With r2SCAN, we obtain for the (010) surface of Cu2ZnSiSSe3 (Cm) (11.5 Å film) an ionization energy of 5.51 eV. With N12, we obtain for a sheet of In₃SeF₇ (remark: doubtful) an ionization energy of 7.36 eV. With HSE06, we obtain for a (001) slab of potassium nitrite (P2₁/c) (16.8 Å film) an ionization energy of 6.16 eV. Calculations on a (100) slab of Li₂TlAsS₄ (I4̄2m) (13.2 Å film) with PBEsol yield an ionization energy of 5.94 eV. With HSE06, we obtain for a (010) slab of Cd₄S₃Se (C2/m) (7.7 Å film) an ionization energy of 5.64 eV. Calculations on the (11-20) surface of RbFeO6I (P312) (7.5 Å film) with PBEsol yield an ionization energy of 6.50 eV. With r²SCAN+rVV10, we obtain for a sheet of InGaSSe2 (R3m) (1 layer) (remark: doubtful) an ionization energy of 4.94 eV. With HSE06, we obtain for a (100) film of ScIn₄N₅ (about 7 Å thick ({310} on the underlying cubic axes), with Ga for the outermost In) an ionization energy of 5.45 eV. With PBEsol, we obtain for a (111) slab of antifluorite magnesium germanide (11.0 Å film) an ionization energy of 3.34 eV. With sX-LDA, we obtain for the (100) surface of RbAuSeS2 (C2/c) (9.1 Å film) (remark: doubtful: the cells may differ in a second way, such as a distortion that only some of them made, so their differences needn't come from the stated change) an ionization energy of 5.34 eV. Calculations on the (100) surface of Be3ZnO4 (I-42m) (4.0 Å film) with HISS (remark: doubtful: the cells may differ in a second way, such as a distortion that only some of them made, so their differences needn't come from the stated change) yield an ionization energy of 7.93 eV. Calculations on a (010) slab of Cd₂SeTe (Cm) (11.1 Å film) with r2SCAN yield an ionization energy of 5.71 eV. Calculations on a (001) slab of hafnium oxide (Pbcn) (10.4 Å film) with r2SCAN yield an ionization energy of 6.86 eV. Calculations on a sheet of InGaTe2 (P3m1) (1 layer) with r²SCAN+D3(BJ) (remark: doubtful) yield an ionization energy of 5.53 eV. Calculations on the (010) surface of GaAlS2Se (Cm) (7.5 Å film) with HISS yield an ionization energy of 7.04 eV. Calculations on a (001) slab of Pb₄S₃Se (P2₁/m) (11.9 Å film) with PBEsol yield an ionization energy of 4.43 eV. With optB88-vdW, we obtain for a (100) film of KAuBr₃ (about 11 Å thick (on the ordered crystal's own axes)) an ionization energy of 5.53 eV. With rev-vdW-DF2, we obtain for the (100) surface of Na2CN2 (C2/m) (7.1 Å film) an ionization energy of 3.99 eV. Calculations on a (11-20) film of Ga4AlN2P3 (about 7 Å thick (on the ordered crystal's own axes), with As for the outermost P) with HSE06 yield an ionization energy of 5.81 eV. Calculations on a (100) slab of CdC₄N₂H₄Cl₂ (C2/m) (17.3 Å film) with MS-B86bl yield an ionization energy of 6.42 eV. With r²SCAN+D3(BJ)-ATM, we obtain for the (100) surface of Rb2AgBiCl6 (I4/m) (3.7 Å film) an ionization energy of 5.51 eV. Calculations on antimony incorporated on the bismuth sublattice (SbBi) (site 1 of 2) in a sheet of SnGeBi₄Te₈ (12.5% Sb) with LDA yield an ionization energy of 4.98 eV. Calculations on the (11-20) surface of Mg2CdZn2Se5 (R3m) (6.2 Å film) with HSE06 yield an ionization energy of 6.33 eV. Calculations on a (010) slab of Rb₅H₃Cl₂ (C2/m) (8.7 Å film) with r2SCAN (remark: doubtful: the cells may differ in a second way, such as a distortion that only some of them made, so their differences needn't come from the stated change) yield an ionization energy of 3.71 eV. Calculations on a (110) slab of Cs₂KRhCl₆ (Fm3̄m) (7.4 Å film) with HSE06 yield an ionization energy of 6.45 eV. Calculations on a (112̄0) slab of CsFeGaF₆ (P312) (5.4 Å film) with HSE06 yield an ionization energy of 5.29 eV. Calculations on a (010) slab of Bi₃SbSe₆ (P2₁/m) (4.1 Å film) with PBEsol yield an ionization energy of 5.24 eV. Calculations on the (110) surface of Ga2GeTe (I-42d) (12.6 Å film) with HSE06 yield an ionization energy of 4.94 eV. Calculations on a (010) slab of strontium trisulfide (Aea2) (8.1 Å film) with HSE06 yield an ionization energy of 5.64 eV. With PBEsol, we obtain for the (11-20) surface of SrIn2P2 (R-3m) (4.1 Å film) an ionization energy of 3.83 eV. Calculations on the (11-20) surface of NiAs-type BaO (P63/mmc) (7.5 Å film) with HSEsol yield an ionization energy of 2.56 eV. Experimentally, BaO (Fm-3m) has an ionisation energy of 5 eV (photoemission threshold). Calculations on a (010) slab of wolframite nickel tungstate (16.9 Å film) with vdW-DF (remark: not the ground state) yield an ionization energy of 7.51 eV.